Si(001)-(2×1)-H surface, reaction SnCl4(g) + H* → SnCl3* + HCl(g) (exchange with a surface group; the two bonds swap partners) at a surface Si atom, slab model with a 2.36 nm² lateral cell
functional: r²SCAN+rVV10
remark: other bonds change too
Sn-Si distance at the transition state (a bond that the reaction forms): 2.58 Å
Cl-H distance at the transition state (a bond that the reaction forms): 1.87 Å
Sn-Cl distance at the transition state (a bond that the reaction breaks): 2.74 Å
Si-H distance at the transition state (a bond that the reaction breaks): 1.78 Å
lower bound on the transition state's imaginary frequency: 670 cm-1